First-principles data

Mo2W2Se3Te5 in Cm, No. 8, pressure: 2 GPa by mTASK (remark: doubtful) -> mean electron mass 0.76 m_e
InTlCl6 in C2, No. 5, -2.4% (001) biaxial strain by r2SCAN+D3(BJ) -> mean electron mass 0.84 m_e
MnGe4S5 in I4, No. 79 by HISS (remark: not the ground state) -> mean electron mass 0.36 m_e
C51H33Cl3O4S4 in P1, No. 1 by LDA -> mean electron mass 5.35 m_e
Rb3K3H4F2 in C2, No. 5 by HSE06 -> mean electron mass 0.62 m_e
HBr phase III, +1.2% (001) biaxial strain by r2SCAN -> mean electron mass 0.38 m_e
Zn3Pb3S2Se4 in Cm, No. 8 by mBJ -> mean electron mass 0.62 m_e
Ac2OH4 in R-3m, No. 166 by r2SCAN -> mean electron mass 1.24 m_e
InTlPt4Hf4Sb2 in I-4, No. 82 by LDA (remark: doubtful) -> mean electron mass 0.73 m_e
high-pressure clinoenstatite (MgSiO3) in C2/c, No. 15, +2% (100) biaxial strain by LDA -> mean electron mass 0.42 m_e
BeCdPb2Te4 in P3m1, No. 156 by r2SCAN -> mean electron mass 0.58 m_e
CdI2-type SiS2 in P-3m1, No. 164, pressure: 8 GPa by r2SCAN -> mean electron mass 0.33 m_e
Ca4Sb2S in I4/mmm by r2SCAN+SOC -> mean electron mass 0.32 m_e
Sn2SrTe3 in Immm, No. 71 by LDA -> mean electron mass 0.11 m_e
Y4Hf3Zr3O18 in Cm by PBEsol -> mean electron mass 0.92 m_e
NbGaO4 in Cmmm, No. 65 by PBEsol -> mean electron mass 0.60 m_e
In2YAgI6 in R3, No. 146 by PBEsol -> mean electron mass 0.49 m_e
LuHI2 in P63/mmc by LDA -> mean electron mass 0.58 m_e
Ge2H6O2S in Cmcm, -2.25% uniaxial strain along [010], other dimensions held by MS0 -> mean electron mass 0.79 m_e
Tl2SrBaI6 in R3, No. 146 by HSE06 -> mean electron mass 1.08 m_e
SrMoS4 in I41/amd, +3% biaxial strain in the (001) plane by GLLB-SC -> mean electron mass 0.79 m_e
CO2 in Pbcn, -2.25% biaxial strain in the (100) plane, other dimensions held by rVV10 -> mean electron mass 0.72 m_e
YSc2AlN4 in C2/m, +1% biaxial strain in the (010) plane by PBEsol (remark: doubtful: the gap is so narrow that the bands may be inverted) -> mean electron mass 0.27 m_e
Sb4SSeTe4, sheet, -1% uniaxial strain along a shortest lattice vector by r2SCAN -> mean electron mass 0.14 m_e